Simulation summary

Calculations on cubic LiZrRhSn intermetallic [#216] with DFT-HSE06 yield a calculated band gap of 1.8 eV.
Calculations on orthorhombic CdMg$_2$O$_8$Pt$_2$Zn [#44] (uniaxial strain ∥ [010]: -0.5%) with HLE17 yield a calculated smallest direct gap of 1.639 eV.
When BaTa2O6 (tetragonal, P4/mbm) is measured, the band gap is 3.8 eV. Calculations on BaTa2O6 [P-31m] with DFT-HSE06 yield a calculated smallest direct gap of 6.022 eV.
Calculations on triclinic Ag$_2$GaSScSe$_3$ [#1] with HISS (remark: doubtful) yield a hole mass (harmonic mean over directions) of 1.086 m_e.